First-principles data

Within PBEsol, a (010) slab of Sr2AlGeP (P21/m) (16.9 Å film) is found to have an electron affinity of 3.0 eV. IrPtPd2Ge4 (Pm) was studied in PET-OMAD-S (machine-learned potential), where its shear modulus (Hill average) equals 57.79 GPa, its Young's modulus (Hill average) equals 154.2 GPa, its highest zone-centre vibration of the computed cell equals 253.3 cm⁻¹, its energy of mixing from IrPdGe2 and PtPdGe2 in the Pmn21 structure equals -1.469 meV/atom, its Poisson's ratio (Hill average) equals 0.334 and its longitudinal speed of sound in a polycrystal equals 4.443 km/s. The Na_Ca defect in CaPt4Si2 (P42/mnm) (1 in 4) was studied in PBEsol, where its density of states within about 0.4 eV of the Fermi level equals 0.400 states/eV per atom. MnIr3 (P63/mmc) was studied in r2SCAN (remark: not the ground state), where its transverse speed of sound in a polycrystal equals 2.542 km/s and its elastic Debye temperature equals 351.2 K.